## CaMg₂Mn₂(CN₂)₅ (No. 12)
r2SCAN+rVV10, without spin-orbit coupling, averaged at 300 K, over all directions results
mean hole effective mass m_h*: 1.45 m₀

## Zn₁₆PbSn₇Si₈P₃₂ (No. 81)
r2SCAN, without spin-orbit coupling, averaged at 300 K, over all directions results
mean hole effective mass m_h*: 0.45 m₀

## lithium aluminum disulfide (No. 122)
r2SCAN, averaged at 300 K, over all directions results
mean hole effective mass m_h*: 1.75 m₀

## double perovskite strontium aluminum tantalate (No. 225)
r2SCAN, averaged at 300 K, over all directions results
mean hole effective mass m_h*: 1.80 m₀

## GeO2 (Pbca)
r2SCAN+rVV10, averaged at 300 K results
mean hole effective mass m_h*: 2.91 m₀

## Li₂ZnS₂ (No. 137)
r2SCAN, averaged at 300 K, over all directions results
mean hole effective mass m_h*: 1.12 m₀

## Be₆CdH₁₂ (No. 148)
r2SCAN+rVV10, without spin-orbit coupling, averaged at 300 K, over all directions results
mean hole effective mass m_h*: 1.79 m₀

## NiAs-type BaO (P63/mmc)
r2SCAN, averaged at 300 K, over all directions results
mean hole effective mass m_h*: 1.67 m₀

## cristobalite-type boron arsenate
r2SCAN+rVV10, averaged at 300 K results
mean hole effective mass m_h*: 3.04 m₀

## Rb₄Bi₂Si₂O₇(CO₃)₂ (No. 5)
r2SCAN+rVV10, without spin-orbit coupling, averaged at 300 K, over all directions results
mean hole effective mass m_h*: 3.50 m₀

## Ga(OH)₂F (No. 5)
r2SCAN, averaged at 300 K, over all directions results
mean hole effective mass m_h*: 5.65 m₀

## KY2AuO4 (P-3m1)
r2SCAN, without spin-orbit coupling, averaged at 300 K, over all directions results
mean hole effective mass m_h*: 1.14 m₀

## Mg₁₅ZnS₁₆ (No. 217)
r2SCAN, averaged at 300 K, over all directions results
mean hole effective mass m_h*: 1.67 m₀

## cubic perovskite strontium metasilicate
r2SCAN, averaged at 300 K, over all directions results
mean hole effective mass m_h*: 1.58 m₀

## Be₂Ga₅P₅Se₂ (No. 44)
a calculation of effective masses (r2SCAN on HSE06's structure, without spin-orbit coupling) results
mean hole effective mass m_h*: 0.35 m₀
minimum eigenvalue of the hole effective-mass tensor: 0.15 m₀
highest hole effective mass in any crystal direction: 20.14 m₀
density of states effective mass of holes m_dh: 0.72 m₀
energy separation to the next band at the valence band maximum: 0.38 eV
minimum splitting between the top two valence bands near the VBM: 0.08 eV

## GeAs2O7 (P1)
r2SCAN+rVV10, averaged at 300 K results
mean hole effective mass m_h*: 6.35 m₀

## barium hexafluorostannate (No. 148)
r2SCAN, averaged at 300 K, over all directions results
mean hole effective mass m_h*: 17.00 m₀

## AsS₃ (No. 167)
r2SCAN+rVV10, without spin-orbit coupling, averaged at 300 K, over all directions results
mean hole effective mass m_h*: 1.21 m₀

## MgC2 (P42/mnm)
r2SCAN+rVV10, averaged at 300 K results
mean hole effective mass m_h*: 1.48 m₀

## gallium chloride (No. 14)
r2SCAN, averaged at 300 K, over all directions results
mean hole effective mass m_h*: 4.25 m₀

## silver aluminium oxide (No. 194)
r2SCAN, without spin-orbit coupling, averaged at 300 K, over all directions results
mean hole effective mass m_h*: 2.61 m₀

## Hg₃CdSn₄(BO₃)₈ (No. 148)
r2SCAN+rVV10, averaged at 300 K results
mean hole effective mass m_h*: 2.65 m₀

## GaVI₃ (No. 63)
r2SCAN+rVV10, without spin-orbit coupling, averaged at 300 K, over all directions results
mean hole effective mass m_h*: 1.94 m₀

## SrCu2GeSe4 (Ama2)
r2SCAN, without spin-orbit coupling, averaged at 300 K, over all directions results
mean hole effective mass m_h*: 1.04 m₀